According to r2SCAN, averaged at 300 K, over all directions, Ba$_{2}$HgO$_{2}$Cl$_{2}$ [C2/m] has an average effective mass of holes of 4.68 mₑ. At the r2SCAN level, the (001) surface of K2Ti2O5 [C2/m] shows an E$_{vac}$ − E$_{VBM}$ of 5.31 eV. At the r2SCAN+rVV10 level, AgGe$_{3}$Te$_{4}$ [Pm] shows a volume per atom of 25.7 Å³ per atom. At the r2SCAN level, Mn$_{2}$Al$_{5}$ intermetallic [P6$_{3}$/mmc] (no spin) shows a mass density of 4.18 g cm⁻³, a cohesive energy of the solid of 3.55 eV atom⁻¹ and a density of states at the Fermi energy of 0.935 per eV per atom. At the r2SCAN level, a (11-20)-oriented surface of Nd$_{3}$HoZr$_{4}$O$_{14}$ (neodymium holmium zirconium oxide) [R-3m] shows a surface formation energy of 1.36 J/m2. At the r2SCAN level, Pd$_{13}$Ge$_{2}$ (palladium germanide) [P-1] shows an average vacancy-set energy of 0.56 eV. At the LDA level, Y$_{4}$HfN$_{5}$ (yttrium hafnium nitride) [Immm] shows a calculated electronic band gap of 0.00 eV. According to r2SCAN, V$_{6}$FeNi intermetallic [Pm-3] has a calculated electronic band gap of 0.00 eV. According to r2SCAN, Gd$_{2}$NiPtO$_{6}$ (gadolinium nickel platinum oxide) [P2$_{1}$/c] has a mass density of 9.46 g cm⁻³, an energy above the lowest-energy combination of other phases of 0 meV atom⁻¹ and a cohesive energy of the solid of 5.90 eV atom⁻¹. At the r2SCAN level, AgMg$_{2}$F$_{5}$ (silver magnesium fluoride) [Cmcm] shows a volume per atom of 12.4 Å³ per atom. At the r2SCAN level, a (0001)-oriented surface of Zr$_{5}$Ge$_{4}$ (zirconium germanide) [P6$_{3}$/mcm] shows a WF of 3.65 eV. According to r2SCAN, hexagonal perovskite Ba$_{3}$MgRu$_{2}$O$_{9}$ (20-21) (remark: may be polar) has a surface formation energy of 1.23 J/m2. At the HSE06 level, BaCuScTe$_{3}$ (barium copper scandium telluride) [Cmcm] shows a calculated electronic band gap of 0.90 eV. At the r2SCAN level, DyRhSb (dysprosium rhodium antimonide) [Pnma] shows a B$_{0}$ of 122 GPa. According to the study of a magnetic slab (r2SCAN), Rh$_{2}$FeSn intermetallic [Fm-3m] has a surface enhancement of the magnetic moment of the most magnetic element of 0.15 μB. According to r2SCAN, lithium samarium double tungstate [I-4] has a mass density of 7.14 g cm⁻³ and an energy above the lowest-energy combination of other phases of 17 meV atom⁻¹.